{"compound": "π-SnSe", "space_group": "P213", "method": "r²SCAN+rVV10", "ρ [g/cm^3]": 5.93, "energy relative to competing phases [meV/atom]": 16, "cohesive energy [eV per atom]": 3.55, "experimental value": "SnSe (Pnma): cohesive energy 619 kJ/mol (heats of formation); SnSe (orthorhombic, Pnma): density 6.18 g/cm³"}
{"compound": "NaLiZnGeO4", "space_group": "I-4", "system": "(110) surface", "method": "r²SCAN+rVV10", "ionization energy [eV]": 5.34}
{"compound": "Cs2Pt", "space_group": "P63/mmc", "method": "HSE06+D3", "calculated electronic band gap [eV]": 1.86}
{"compound": "monoclinic HgZn2Te3", "space_group": "Cc", "method": "r²SCAN+rVV10", "donor level depth E_C − E_D (hydrogenic model) [meV]": 5.8, "orbit radius of a donor electron in the hydrogenic model [Å]": 93.1, "effective static dielectric constant seen by a point charge": 13.4}